First-principles data

Formula	Space group	Case	Theory	Remark	Metastable transition level above valence band (-2/-3) [eV]	Metastable transition level below conduction band (-2/-3) [eV]
Hf1 O2	Pca2$_{1}$	hafnium-site vacancy complexed with a zirconium atom occupying a hafnium lattice site	hybrid DFT (HSE06)	Zr_Hf–v_Hf can rearrange into a lower defect	2.16	3.92